DFT results

Q: What does GGA-PBE give for Al₄CuRu(100) surface in P2₁/m, monoclinic (4.1 Å thick film) (remark: doubtful: it includes the strain energy of another functional's geometry)?
A: The γ_surf is 1.5 J/m^2.

Q: What does GGA-PBE give for PbMg(112̄0) surface in R3̄m, rhombohedral (8.9 Å thick film)?
A: The work function Φ is 3.7 eV.